Calculated properties

## C₁₀H₈O₂ (space group P1̄)
r2SCAN+rVV10 results
calculated least direct gap: 3.81 eV